Calculated properties

rhombohedral Sc4GeTe3 (R3m), spin-orbit: if heavy; the Boltzmann equation for a metal (on r²SCAN's electron-phonon coupling, with PBEsol's spin-orbit correction); phonon-limited electrical resistivity at 300 K (r2SCAN, including any spin-orbit correction): 51.92 μΩ-cm; electron-phonon resistivity at 300 K along the direction of highest conductivity: 47.20 μΩ-cm; electrical resistivity anisotropy ratio (max/min): 1.37; electron λ_mfp (300 K, r2SCAN, any SOC correction applied): 5.5 nm; electron transport relaxation time τtr at 300 K (Drude model, r2SCAN, incl. any SOC correction): 12.7 fs; 300 K resistivity of 8-nm-wide square nanowires from r2SCAN, corrected for spin-orbit interaction where applicable: 69.3 μΩ-cm
Ta3Cu (P4/mmm), spin-orbit: if heavy; the Boltzmann equation for a metal (on r²SCAN's electron-phonon coupling, with PBEsol's spin-orbit correction); phonon-limited electrical resistivity at 300 K (r2SCAN, including any spin-orbit correction): 38.81 μΩ-cm; electron-phonon resistivity at 300 K along the direction of highest conductivity: 34.55 μΩ-cm; electrical resistivity anisotropy ratio (max/min): 1.49; electron λ_mfp (300 K, r2SCAN, any SOC correction applied): 3.0 nm; electron transport relaxation time τtr at 300 K (Drude model, r2SCAN, incl. any SOC correction): 6.1 fs; 300 K resistivity of 8-nm-wide square nanowires from r2SCAN, corrected for spin-orbit interaction where applicable: 41.9 μΩ-cm
Ti6ON2 (Pnnm), spin-orbit: if heavy; phonons alone in r²SCAN, at 300 K; phonon-limited electrical resistivity at 300 K (r2SCAN, including any spin-orbit correction): 31.68 μΩ-cm; electron λ_mfp (300 K, r2SCAN, any SOC correction applied): 6.5 nm
rhombohedral BaCu2Ge (R-3m), spin-orbit: if heavy; phonons alone in r²SCAN, at 300 K; phonon-limited electrical resistivity at 300 K (r2SCAN, including any spin-orbit correction): 35.35 μΩ-cm; electron λ_mfp (300 K, r2SCAN, any SOC correction applied): 5.5 nm
orthorhombic NaAuGe (Pnma), spin-orbit: if heavy; the Boltzmann equation for a metal (on r²SCAN's electron-phonon coupling, with PBEsol's spin-orbit correction); phonon-limited electrical resistivity at 300 K (r2SCAN, including any spin-orbit correction): 27.23 μΩ-cm; minimum over directions of the phonon-limited resistivity ρ at 300 K (r2SCAN, with SOC correction if any): 20.15 μΩ-cm; ratio of worst-direction to best-direction resistivity in r2SCAN, after any SOC correction: 2.17; electron λ_mfp (300 K, r2SCAN, any SOC correction applied): 9.0 nm; Drude scattering time τ at 300 K: 11.4 fs; 300 K resistivity of 8-nm-wide square nanowires from r2SCAN, corrected for spin-orbit interaction where applicable: 39.2 μΩ-cm
tetragonal Zr2NbSi2 (P4/mbm), spin-orbit: if heavy; phonons alone in r²SCAN, at 300 K; phonon-limited electrical resistivity at 300 K (r2SCAN, including any spin-orbit correction): 14.49 μΩ-cm; electron λ_mfp (300 K, r2SCAN, any SOC correction applied): 13.9 nm
orthorhombic Th2Hg3Sn3 (Pmmm), spin-orbit: if heavy; the Boltzmann equation for a metal (on r²SCAN's electron-phonon coupling, with PBEsol's spin-orbit correction); phonon-limited electrical resistivity at 300 K (r2SCAN, including any spin-orbit correction): 33.29 μΩ-cm; minimum over directions of the phonon-limited resistivity ρ at 300 K (r2SCAN, with SOC correction if any): 31.79 μΩ-cm; ratio of worst-direction to best-direction resistivity in r2SCAN, after any SOC correction: 1.12; electron λ_mfp (300 K, r2SCAN, any SOC correction applied): 4.7 nm; Drude scattering time τ at 300 K: 5.92 fs; 300 K resistivity of 8-nm-wide square nanowires from r2SCAN, corrected for spin-orbit interaction where applicable: 46.7 μΩ-cm
cubic ZrRh2Cu (Fm-3m), spin-orbit: if heavy; phonons alone in r²SCAN, at 300 K; phonon-limited electrical resistivity at 300 K (r2SCAN, including any spin-orbit correction): 36.52 μΩ-cm; electron λ_mfp (300 K, r2SCAN, any SOC correction applied): 3.6 nm
orthorhombic Y3SiSe2 (Immm), spin-orbit: if heavy; phonons alone in r²SCAN, at 300 K; phonon-limited electrical resistivity at 300 K (r2SCAN, including any spin-orbit correction): 19.38 μΩ-cm; electron λ_mfp (300 K, r2SCAN, any SOC correction applied): 11.9 nm
orthorhombic SrPd4Si2 (Cmmm), spin-orbit: if heavy; phonons alone in r²SCAN, at 300 K; phonon-limited electrical resistivity at 300 K (r2SCAN, including any spin-orbit correction): 27.52 μΩ-cm; electron λ_mfp (300 K, r2SCAN, any SOC correction applied): 6.2 nm
LaGe (Cmcm), spin-orbit: if heavy; phonons alone in r²SCAN, at 300 K; phonon-limited electrical resistivity at 300 K (r2SCAN, including any spin-orbit correction): 73.13 μΩ-cm; electron λ_mfp (300 K, r2SCAN, any SOC correction applied): 3.0 nm
orthorhombic Y2RhGe (Amm2), spin-orbit: if heavy; phonons alone in r²SCAN, at 300 K; phonon-limited electrical resistivity at 300 K (r2SCAN, including any spin-orbit correction): 68.13 μΩ-cm; electron λ_mfp (300 K, r2SCAN, any SOC correction applied): 3.4 nm